We ran r2SCAN on CsLuMo2O8 (space group Pccm) and found that its E<sub>form</sub> is -2.63 eV atom⁻¹.